[r2SCAN+rVV10] HfCl4 on clean α-Al2O3(0001), coverage 0.73 per nm², intact (remark: at best metastable, as a reacted form is lower in r2SCAN+rVV10): shortest bond from adsorbate Cl to surface Al = 2.25 Å, shortest bond from adsorbate Hf to surface O = 2.07 Å, largest change in Hf-Cl bond length on adsorption = 0.322 Å
[vdW-DF2] Cl2 adsorbed on bare NiAl(110), coverage 1.08 per nm², reacted: split into 2 × Cl (on Al and Ni), 1 Cl-Cl bond opened: shortest bond from adsorbate Cl to surface Al = 2.20 Å
[rev-vdW-DF2] atomic Cl adsorbed on Al-terminated θ-CuAl2(001) precovered with 15.7 Al per nm², 1.46 nm² cell (remark: the surface itself rearranges): shortest bond from adsorbate Cl to surface Al = 2.14 Å
[rev-vdW-DF2] Al(CH3)2ClF adsorbed on Al-terminated RuAl(100): shortest bond from adsorbate Cl to surface Al = 2.44 Å, shortest bond from adsorbate F to surface Al = 1.86 Å, longest Al-C bond length within the adsorbate = 1.96 Å, Al-Cl bond length within the adsorbate = 2.31 Å, Al-F bond length within the adsorbate = 1.81 Å